Computed values

amorphous SiO2 with 4.1 OH per nm², etch step (*O)2SiF2 + HBr(g) → (*O)SiBrF2 + *OH (HBr breaking the Si-O back bond; once the site has reacted with 1 HF), at the Si that starts bonded to F at 1.57, F at 1.58, O at 1.60 and O at 1.61 Å, whose 1.61 Å bond breaks, 1.45 nm² cell / r2SCAN+rVV10 (remark: one patch of a glass that a learned potential made; one site of one small amorphous model; the surface is metastable, as it has a lower form; so low a frequency is only rough) / ν_imag(TS) (lower bound): 140 1/cm